Simulation summary

Ba₃Sr₂As₃ (space group No. 193) by r²SCAN+rVV10 => mean electron effective mass 0.41 m_e
Hg₂CdS₃ (space group No. 36) by r²SCAN+rVV10 => rms displacement at 298 K (Hg, a) 0.189 Å, rms displacement at 298 K (Hg, b) 0.192 Å, rms displacement at 298 K (Hg, c) 0.202 Å, rms displacement at 298 K (Cd, a) 0.149 Å, rms displacement at 298 K (Cd, b) 0.148 Å, rms displacement at 298 K (Cd, c) 0.153 Å
MgAuGa (space group Pnma), 197Au Mössbauer spectrum by DFT (r2SCAN) => quadrupole splitting (Au) 2.28 mm/s, field gradient Vzz (Au) 20.3 ×10²¹ V/m², field gradient's asymmetry (Au) 0.59
Al₅P₃S₃ (space group No. 25) by DFT (r2SCAN) (remark: signs depend on the cell's orientation) => electrons' part of the Pockels coefficient (r13) -1.21 pm/V
SrCoN₃ (space group No. 12), calculated at 300 K by DFT (r2SCAN) => lattice thermal conductivity within one 100 nm grain (a) 2.5 W/(m K), lattice thermal conductivity within one 100 nm grain (b) 1.2 W/(m K), lattice thermal conductivity within one 100 nm grain (c) 1.9 W/(m K)
rutile HfO2 (space group P42/mnm), Sc on Hf's site, in the growth that favours it most by r²SCAN with HSE06 band edges => formation energy with Fermi level at valence band top (charge 0) 1.80 eV, formation energy with Fermi level at valence band top (charge -1) 2.42 eV
Hf₃Fe₂Ir (space group No. 123) by DFT (r2SCAN) => field gradient Vzz (Ir) -12.4 ×10²¹ V/m², field gradient's asymmetry (Ir) 0.00, quadrupole coupling size (Ir) 246 MHz, highest NQR line (Ir) 123 MHz
MgBeSn₂As₄ (space group No. 82) by r²SCAN+rVV10 => rms displacement along one axis at 0 K (Mg) 0.059 Å, rms displacement along one axis at 0 K (Be) 0.071 Å, rms displacement along one axis at 0 K (Sn) 0.039 Å, rms displacement along one axis at 0 K (As) 0.043 Å
CrNiPt₂ (space group No. 139) by r²SCAN + spin-orbit coupling => orbital moments (spins along [1 −1 0], Cr) 0.050 μB, orbital moments (spins along [1 −1 0], Ni) 0.028 μB, orbital moments (spins along c, Ni) 0.025 μB
IrCu₄Zn₅ (space group No. 123), 193Ir Mössbauer effect by DFT (r2SCAN) => quadrupole splitting (Ir) 1.35 mm/s, field gradient Vzz (Ir) 8.75 ×10²¹ V/m², field gradient's asymmetry (Ir) 0.00
BeO (space group P63mc), C migration by the vacancy mechanism, wurtzite, on O's site, paired with a vacancy of O, charge -2 by DFT (r2SCAN) (remark: only the highest hops were relaxed with spin polarisation) => migration barrier (at least along [1 0 0]) 5.29 eV
ScRhSi2 (space group Pnma) by HSE06 + spin-orbit coupling => undoped Seebeck coefficient (a, 300 K) -7 μV/K, undoped Seebeck coefficient (a, 900 K) -7 μV/K, undoped Seebeck coefficient (b, 300 K) 5 μV/K
PdPt (space group No. 141) by r²SCAN + spin-orbit coupling => magnetic anisotropy constant -4.43 MJ/m³, magnetic anisotropy energy -0.42 meV per magnetic atom
Mn₂Ni₉Al (space group No. 123) by r²SCAN + spin-orbit coupling => orbital moments (spins along c, Mn) 0.012 μB, orbital moments (spins along a, Mn) 0.012 μB
V₂O₅ (space group No. 62), Cr dopant on a vanadium site (Cr(V)), 4c position, (x, y, z) = (0.37, 0.25, 0.02), μi fixed by equilibrium with the crystal's decomposition products by r²SCAN+rVV10 with HSE06 band edges (remark: further charges may be stable) => formation energy with Fermi level in mid gap 0.87 eV
orthorhombic Rb₂P₃(111)/rhombohedral GeTe(112̄0) junction by r²SCAN+rVV10 with HSE06 band edges (remark: this method missed its lab check) => valence offset (film less substrate) -0.16 eV
Ca₂IrCuAl (space group No. 44) by DFT (r2SCAN) => quadrupole coupling size (Ir) 438 MHz, highest NQR line (Ir) 234 MHz
V₃Fe₂Ru₂ (space group No. 166) by DFT (r2SCAN) => log moment slope with log volume 6.34, hydrostatic bulk modulus 163 GPa
Cd₀.₆₅Zn₀.₃₅SnAs₂ (space group No. 122), random solid solution by hybrid DFT (HSE06) => theoretical band gap 0.42 eV
TlCuAsCl₆ (space group No. 5) by r²SCAN+rVV10 shifted to the HSE06 gap => direct absorption at 589 nm 5.2 per μm
NiIr₂Sn₄ (space group No. 166) by DFT (r2SCAN) => quadrupole coupling size (Ir) 392 MHz, highest NQR line (Ir) 196 MHz
PbNiOsO6 (space group P312) by DFT (r2SCAN) => Curie temperature 30 K, mean field temperature 38 K, Curie Weiss temperature 38 K, magnon bandwidth 14 meV, spin wave stiffness 56 meV Å², exchange stiffness 0.38 pJ/m
beta-CdC₂O₄, calculated at 300 K by DFT (r2SCAN) => lattice thermal conductivity (c) 3.9 W/(m K)
Y3Au2Ga3 (space group Cmcm) by DFT (r2SCAN) => field gradient Vzz (Au) 21.4 ×10²¹ V/m², field gradient's asymmetry (Au) 0.09, quadrupole coupling size (Au) 283 MHz, highest NQR line (Au) 142 MHz
epsilon-Ag2V4O11 (space group C2/m), Cl on O's site, site 4i at 0.18 0 0.02, in equilibrium with the phases into which the crystal would decompose by r²SCAN with HSE06 band edges (remark: further charges may be stable) => formation energy with Fermi level in mid gap 0.65 eV
Cr3Ga (space group Pm-3n) by r²SCAN + spin-orbit coupling => magnetic anisotropy constant 0.31 MJ/m³, magnetic anisotropy energy 0.037 meV per magnetic atom
Ca₅Te₄Se (space group No. 71) by HSE06 + spin-orbit coupling => undoped conductivity over relaxation time (a, 900 K) 2.2e-05 ×10¹⁸ per Ω m s, undoped conductivity over relaxation time (b, 900 K) 2e-05 ×10¹⁸ per Ω m s, undoped conductivity over relaxation time (c, 900 K) 1.6e-05 ×10¹⁸ per Ω m s
CuAuZn₃ (space group No. 11) by DFT (r2SCAN) => quadrupole coupling size (Au) 182 MHz, highest NQR line (Au) 95.6 MHz
YBiO₃ (space group No. 161), Sn dopant on a Bi site (Sn(Bi)), defect formation energy minimized over growth conditions by r²SCAN with HSE06 band edges => formation energy with Fermi level at valence band top (charge +1) -0.97 eV
NaLi₃Si₆ (space group No. 62) by HSE06 + spin-orbit coupling => undoped Seebeck coefficient (900 K) 32 μV/K
LiNbO3-type LiOsO₃ (space group No. 161), 189Os Mössbauer effect by DFT (r2SCAN) => isomer shift against a source of ¹⁸⁹Ir (Os) 0.04 mm/s, quadrupole coupling (Os) 1.13 mm/s, field gradient Vzz (Os) 1.59 ×10²¹ V/m², field gradient's asymmetry (Os) 0.00
NbVPd₄ (space group No. 12) by r²SCAN + spin-orbit coupling => orbital moments (spins along [0.63 0 1], V) -0.006 μB, orbital moments (spins along b, V) 0.006 μB